Computed values

HSE06 ΔSCF on r2SCAN geometries run on alpha-aluminum(III) oxide, Hf–Hf defect pair (Hf_Al–Hf_Al), charge -2, atom: O with 2 Al at 1.72 to 1.84 Å and 2 Hf at 2.02 Å, 2.0 Å from the defect (remark: such values missed their lab check) finished: O 1s BE shift vs. pristine crystal = -1.48 eV
LAK ΔSCF on r2SCAN geometries run on amorphous oxide with a metal composition of In:Ga:Zn = 5:1:3, O atom (neighbours Zn at 1.92 Å (which has 5 O), In at 2.12 Å (5 O), Zn at 2.13 Å (4 O), In at 2.17 Å (6 O); 2.51 Å from the defect) at interstitial H (charge -1; as H on metal; nearest metals Zn at 1.7 Å, In at 1.9 Å, In at 2.7 Å, In at 3.3 Å and Ga at 3.3 Å) (remark: not checked against measurements; a learned potential made the glass; usually not the lowest form at this charge; without the cell's charged background, about 0.2 eV higher per unit of positive charge) finished: O 1s core-level binding energy shift relative to the O average in the defect-free film = -0.69 eV
LAK ΔSCF on r2SCAN geometries run on amorphous In-Ga-Zn oxide (In:Ga:Zn = 2:1:2), O atom (neighbours Zn at 2.05 Å (which has 4 O), In at 2.08 Å (4 O), In at 2.10 Å (6 O), In at 2.17 Å (5 O); 2.25 Å from the defect) at an O vacancy (charge +2; the missing O was bonded to 1 In and 3 Zn; nearest metals Zn at 1.9 Å, Zn at 2.4 Å, Zn at 2.4 Å, In at 2.6 Å and Zn at 3.1 Å) (remark: not checked against measurements; a learned potential made the glass; without the cell's charged background, about 0.2 eV higher per unit of positive charge) finished: O 1s core-level binding energy shift relative to the O average in the defect-free film = 0.56 eV
PBEsol ΔSCF on r2SCAN+rVV10 geometries run on hydroxylated hexagonal La2O3(0001) surface at a coverage of 10.0 OH nm⁻², surface O atom (bonded to 3 La, and to Al of the adsorbate; 0.4 Å below the adsorbate-free surface's top heavy atom) beside the adsorbed product of the step O-H* + O-AlMe2* → (O)2AlMe* + CH4 (earlier: AlMe3 monomer binds at O-H and loses Me as CH4), surface coverage 0.83 nm⁻² (remark: its lab check passed, but had no case like this; one of several forms of this termination; the surface is metastable, as it has a lower form; the substrate's O line converged slowly; the product may have lower forms; a little less sure, as it converged slowly) finished: O 1s chemical shift referenced to the substrate's own O 1s line = 0.49 eV
PBEsol ΔSCF on HSE06 geometries run on amorphous HfO2/amorphous InGaZn4O7 heterostructure, O atom (bonded to 1 Ga at 1.96 Å and 3 Zn at 1.98 to 2.15 Å; 2.4 Å from the defect's centre; 4.3 Å into the amorphous InGaZn4O7 from the interface) at an O vacancy (charge 0; 2.0 Å into the amorphous InGaZn4O7 from the interface) in a stack (remark: atoms' shifts narrowly missed their lab check; one small model of the interface; includes a wider rearrangement of the stack; atoms move off their sites) finished: O 1s BE shift (reference: mean peak position inside the amorphous InGaZn4O7, defect absent) = 0.57 eV, initial-state part of ΔEB(O 1s) w.r.t. the mean EB of interior sites in amorphous InGaZn4O7 with the defect absent = 0.67 eV, final-state relaxation component of the oxygen 1s photoemission shift from the average line inside the amorphous InGaZn4O7 before the defect is introduced = -0.10 eV
PBEsol ΔSCF on HSE06 geometries run on layer of (001)-oriented m-HfO2 with an amorphous SiO2 underlayer, O atom (bonded to 4 Hf at 2.12 to 2.31 Å; 2.5 Å from the defect's centre; 5.2 Å into the monoclinic HfO2 from the interface) at an O vacancy (charge 0; 5.9 Å into the monoclinic HfO2 from the interface) in a stack (remark: atoms' shifts narrowly missed their lab check; one small model of the interface) finished: defect-induced shift in the O 1s binding energy of the same atom = 0.09 eV, initial-state term of ΔEB(O 1s) relative to the same atom in the defect-free model = 0.19 eV, final-state (screening) contribution to the O 1s binding energy shift relative to the same atom in the defect-free structure = -0.10 eV
HSE06 ΔSCF on r2SCAN geometries run on non-crystalline In-Ga oxide of metal composition In:Ga = 1:1, O atom (of a hydroxyl; neighbours Ga at 1.81 Å (which has 4 O), Ga at 1.90 Å (4 O); H at 1.016 Å; 1.02 Å from the defect) at interstitial H (charge -1; as a hydroxyl; nearest metals Ga at 2.4 Å, Ga at 2.6 Å, Ga at 2.6 Å, In at 2.7 Å and In at 3.4 Å) (remark: a learned potential made the glass; metals trap two of the electrons, and in HSE06 such forms are almost never as stable as charge +1; without the cell's charged background, about 0.2 eV higher per unit of positive charge) finished: O 1s core-level binding energy shift relative to the O average in the defect-free film = 1.83 eV
r2SCAN ΔSCF run on amorphous In-Zn oxide (In:Zn = 1:1), O atom (of a hydroxyl; neighbours In at 2.17 Å (which has 5 O), Zn at 2.18 Å (5 O), In at 2.36 Å (5 O); H at 0.985 Å; 0.98 Å from the defect) at interstitial H (charge -1; as a hydroxyl; nearest metals Zn at 2.5 Å, Zn at 2.5 Å, In at 2.6 Å, In at 2.9 Å and In at 3.1 Å) (remark: a learned potential made the glass; it may ionize in a larger cell; metals trap two of the electrons, and in HSE06 such forms are almost never as stable as charge +1; includes a lasting rearrangement of the glass; without the cell's charged background, about 0.2 eV higher per unit of positive charge) finished: O 1s core-level binding energy shift relative to the O average in the defect-free film = 1.53 eV
LAK ΔSCF on r2SCAN geometries run on non-crystalline Ga-Zn oxide of metal composition Ga:Zn = 5:1, O atom (of a hydroxyl; neighbours Ga at 1.89 Å (which has 4 O), Ga at 1.94 Å (4 O); H at 0.968 Å; 0.97 Å from the defect) at interstitial H (charge +1; as a hydroxyl; nearest metals Ga at 2.5 Å, Ga at 2.6 Å, Ga at 3.1 Å, Ga at 3.4 Å and Ga at 3.5 Å) (remark: a learned potential made the glass; without the cell's charged background, about 0.2 eV higher per unit of positive charge) finished: O 1s core-level binding energy shift relative to the O average in the defect-free film = 2.55 eV
PBEsol ΔSCF on r2SCAN geometries run on monoclinic hafnium(IV) oxide (space group #14), Cu–Sn defect pair (Cu_i–Sn_Hf), charge +1, atom: O with 1 Cu at 1.99 Å, 3 Hf at 2.20 to 2.40 Å and 1 Sn at 2.21 Å, 2.0 Å from the defect (remark: such values missed their lab check) finished: O 1s core-level shift relative to the same site in the perfect crystal = 0.59 eV, O 1s binding energy minus its site-averaged value in the defect-free lattice = 0.83 eV
PBEsol ΔSCF on HSE06 geometries run on β-phase Ga2O3(-201) with an amorphous Al2O3 overlayer, O atom (bonded to 3 Ga at 1.83 to 1.93 Å; 5.0 Å from the defect's centre; 5.7 Å into the β-Ga2O3 from the interface) at an O vacancy with added 2 H (charge +2; 2.4 Å into the β-Ga2O3 from the interface) in a stack (remark: atoms' shifts narrowly missed their lab check; one small model of the interface; the glass has partly ordered) finished: defect-induced shift in the O 1s binding energy of the same atom = 0.43 eV, initial-state term of ΔEB(O 1s) relative to the same atom in the defect-free model = 0.44 eV, final-state (screening) contribution to the O 1s binding energy shift relative to the same atom in the defect-free structure = -0.01 eV
r2SCAN ΔSCF run on InGaZnO4 (amorphous, quench rate = 270 K/ps), O atom (neighbours Ga at 1.87 Å (which has 4 O), Zn at 1.97 Å (4 O), Ga at 2.05 Å (4 O), Zn at 2.12 Å (4 O); 2.38 Å from the defect) at an O vacancy with one H 2.3 Å away (charge -1; as H on metal; the missing O was bonded to 2 In and 2 Zn; the metals nearest to the vacant site are Zn at 1.6 Å, In at 1.8 Å, Zn at 1.9 Å, In at 2.3 Å and Ga at 3.4 Å) (remark: not checked against measurements; a learned potential made the glass; it may ionize in a larger cell; metals trap two of the electrons, and in HSE06 such forms are almost never as stable as charge +1; without the cell's charged background, about 0.2 eV higher per unit of positive charge) finished: O 1s core-level binding energy shift relative to the O average in the defect-free film = 0.22 eV
RPBE ΔSCF on r2SCAN+rVV10 geometries run on distorted form of the adsorbate-free c-TaN(100) surface, O atom (bonded to C, and to Ta of the surface; one of 4 alike) of intact adsorbed dicobalt hexacarbonyl tert-butylacetylene, surface coverage 0.65 nm⁻² (remark: not checked against measurements; the thin slab distorts; the surface is metastable, as it has a lower form; a lower magnetic state wasn't used; partly dissociated, with a bond stretched by over 18%; the slab is probably too thin, so it may be 0.4 eV off) finished: ΔEB(O 1s) + Φ(adsorbate-free surface), relative to gaseous Co2(CO)6(HC≡CtBu), O bonded to C = -4.17 eV
HSE06 ΔSCF on r2SCAN geometries run on cubic Y2O3 (space group Ia-3), Bi on Y's site, charge -2, on the Y site with 6 O at 2.25 to 2.33 Å, atom: O with 3 Y at 2.15 to 2.26 Å and 1 Bi at 2.46 Å, 2.5 Å from the defect (remark: such values missed their lab check) finished: O 1s BE shift vs. pristine crystal = -1.04 eV
r2SCAN ΔSCF on HSE06 geometries run on orthorhombic Hf0.5Zr0.5O2(100) on amorphous SiO2, O atom (bonded to 1 Si at 1.62 Å, 1 Hf at 2.07 Å and 1 Zr at 2.45 Å; 3.1 Å from the defect's centre; 0.1 Å into the orthorhombic Hf0.5Zr0.5O2 from the interface) at an O vacancy with added F (charge -1; 0.7 Å into the orthorhombic Hf0.5Zr0.5O2 from the interface) in a stack (remark: atoms' shifts narrowly missed their lab check; one small model of the interface; the alloy is an ordered stand-in) finished: defect-induced shift in the O 1s binding energy of the same atom = -0.46 eV
HSE06 ΔSCF on r2SCAN geometries run on amorphous oxide with a metal composition of In:Ga:Zn = 3:2:1, O atom (of a hydroxyl; neighbours Ga at 1.98 Å (which has 4 O), In at 2.17 Å (6 O); H at 0.978 Å; 0.98 Å from the defect) at interstitial H (charge -1; as a hydroxyl; nearest metals Ga at 2.4 Å, In at 2.5 Å, In at 2.8 Å, In at 3.0 Å and In at 3.6 Å) (remark: a learned potential made the glass; it may ionize in a larger cell; metals trap two of the electrons, and in HSE06 such forms are almost never as stable as charge +1; without the cell's charged background, about 0.2 eV higher per unit of positive charge) finished: O 1s core-level binding energy shift relative to the O average in the defect-free film = 2.07 eV